DFT results

We ran r²SCAN on Ga4O7Sn [Pmn21, No. 31] (calculated at 600 K) and found that its frequency at which the normalised accumulated lattice thermal conductivity for 100 nm crystallites reaches 50% is 46 cm-1 and its frequency at which the normalised accumulated lattice thermal conductivity for 100 nm crystallites reaches 90% is 240 cm-1.
We ran r²SCAN on Al2Ca3N4 [Pnna, No. 52] (calculated at 300 K) and found that its frequency at which the normalised accumulated lattice thermal conductivity for 100 nm crystallites reaches 50% is 105 cm-1 and its frequency at which the normalised accumulated lattice thermal conductivity for 100 nm crystallites reaches 90% is 457 cm-1.